DFT results

When ordered Sc₀.₇₅In₀.₂₅N [C2/m, monoclinic] is calculated with DFT (PBE), the orientationally averaged effective hole mass (harmonic average) is 0.572 mₑ.
When ScSb3Se4Te2 [R3m] (+2% uniaxial strain along [0001], other dimensions held) is calculated with DFT-LDA (remark: doubtful: the gap is so narrow that the bands may be inverted), the orientationally averaged effective hole mass (harmonic average) is 0.144 mₑ.
We ran r2SCAN+rVV10 on GeBi₃SbS₇ [P3m1, trigonal] and found that its orientationally averaged effective hole mass (harmonic average) is 0.410 mₑ.
When AlTaCl₈ [P2, monoclinic] is calculated with PBE+D3(BJ) (remark: doubtful), the orientationally averaged effective hole mass (harmonic average) is 5.103 mₑ.
When ordered PbHf₀.₅Zr₀.₅O₃ [R3m, rhombohedral] is calculated with DFT (PBE) (remark: doubtful), the orientationally averaged effective hole mass (harmonic average) is 0.923 mₑ.
When Tl3Cu5O4 [Cm] is calculated with DFT (PBEsol) (remark: doubtful: the gap is so narrow that the bands may be inverted), the orientationally averaged effective hole mass (harmonic average) is 0.486 mₑ.
When ordered Sn₀.₅Ge₀.₅Se [Pmc2₁, orthorhombic] (+1% biaxial strain in the (001) plane) is calculated with rev-vdW-DF2, the orientationally averaged effective hole mass (harmonic average) is 0.400 mₑ, the strain energy is 1.177 meV/atom and the half-trace of the in-plane stress tensor (compression negative) is 0.783 GPa.
We ran r2SCAN+rVV10 on ScTaCl₈ [P2, monoclinic] (remark: doubtful) and found that its orientationally averaged effective hole mass (harmonic average) is 2.113 mₑ.
When rock-salt AgCl [Fm-3m] is calculated with r2SCAN meta-GGA, the orientationally averaged effective hole mass (harmonic average) is 0.713 mₑ and the melting temperature Tm is 508.2 K. In experiments on it, the melting point is 455 °C (face centered cubic).
We ran DFT (PBEsol) on rhombohedral aluminium carbide (+3.6% biaxial strain in the (11-20) plane) (remark: doubtful) and found that its orientationally averaged effective hole mass (harmonic average) is 0.644 mₑ.
When Pb₃Ti₂SnO₉ [Pm, monoclinic] (+1% biaxial strain in the (001) plane) is calculated with PBE+U, the orientationally averaged effective hole mass (harmonic average) is 0.607 mₑ.
We ran r2SCAN meta-GGA on ordered In₀.₇₅Al₀.₂₅N [Cm, monoclinic] (-1.5% biaxial strain in the (001) plane) and found that its orientationally averaged effective hole mass (harmonic average) is 0.299 mₑ, its strain energy is 5.276 meV/atom and its half-trace of the in-plane stress tensor (compression negative) is -3.843 GPa.
We ran r2SCAN meta-GGA on cubic BaTiO3 [Pm-3m] (+0.5% uniaxial strain along [110]) (remark: doubtful) and found that its orientationally averaged effective hole mass (harmonic average) is 1.119 mₑ.
When ordered ZnSn₀.₅Si₀.₅O₃ [R3, rhombohedral] (+3% biaxial strain in the (11-20) plane, other dimensions held) is calculated with r2SCAN meta-GGA, the orientationally averaged effective hole mass (harmonic average) is 2.978 mₑ, the strain energy is 25.60 meV/atom and the half-trace of the in-plane stress tensor (compression negative) is 13.30 GPa.
When cubic AlBiO₃ (at 5 GPa) is calculated with AM05 (remark: doubtful), the orientationally averaged effective hole mass (harmonic average) is 1.186 mₑ.
We ran rSCAN on ordered Ge₁.₅Si₁.₅N₄ [R3̄m, rhombohedral] (+1.5% biaxial strain in the (0001) plane) and found that its orientationally averaged effective hole mass (harmonic average) is 0.845 mₑ.
We ran WC on Sc₂HfO₅ [Cmc2₁, orthorhombic] (-2.4% uniaxial strain along [100]) (remark: doubtful) and found that its orientationally averaged effective hole mass (harmonic average) is 1.201 mₑ.
When Sr₃Zr₂TiO₉ [Cmmm, orthorhombic] is calculated with AM05, the orientationally averaged effective hole mass (harmonic average) is 1.394 mₑ.
When ordered SnS₀.₅Te₀.₂₅Se₀.₂₅ [Pm, monoclinic] (+1.2% biaxial strain in the (001) plane) is calculated with optB88-vdW, the orientationally averaged effective hole mass (harmonic average) is 1.164 mₑ.
When Ba₂SrSi₆N₂O₁₂ [P3, trigonal] (at 6 GPa) is calculated with DFT (PBEsol), the orientationally averaged effective hole mass (harmonic average) is 1.962 mₑ.
We ran DFT-LDA on InAuS₃ [Cc, monoclinic] (+1.5% biaxial strain in the (001) plane) (remark: doubtful) and found that its orientationally averaged effective hole mass (harmonic average) is 1.425 mₑ.
When Mg₅Zn₂O₇ [R3̄m, rhombohedral] (-2.25% uniaxial strain along [11-20]) is calculated with DFT (PBEsol), the orientationally averaged effective hole mass (harmonic average) is 1.095 mₑ, the strain energy is 4.425 meV/atom and the σ_uniaxial (tensile > 0) is -6.674 GPa.
When SrPbHf₂O₆ [P4/mmm, tetragonal] is calculated with vdW-DF-cx (remark: doubtful), the orientationally averaged effective hole mass (harmonic average) is 1.814 mₑ.
When brookite TiO2 [Pbca] (-3% uniaxial strain along [001], other dimensions held) is calculated with DFT-LDA, the orientationally averaged effective hole mass (harmonic average) is 1.463 mₑ. In the lab, unstrained TiO2 (anatase, I41/amd) shows a hole mass of 0.8 m_e.